Computed values

Task: estimate the r²SCAN result for Ta₂NbRh (Fm3̄m, cubic).
Answer: calculated band gap Eg 0.0 eV